Calculated properties

Within r²SCAN (VASP, on a learned potential's structure), Li hopping along O-Si⁴⁺-O at a Si(001)/SiO2 interface, model B (around 22: Si-O-Si 150° and 152°) with charge +1 is found to have a formation energy relative to the atom in crystalline Si and a host with the same charge of -1.75 eV and a migration barrier of 0.154 eV. Within HSE06 (CP2K, on relaxed structures), H (q = +1) diffusing via the O-Si⁴⁺-O path in amorphous SiO2 (model A, site 40, Si-O-Si bond angles of 128° and 128°) is found to have a formation energy relative to the atom in crystalline Si and a host with the same charge of -5.16 eV and an energy change in the hop of 0.530 eV.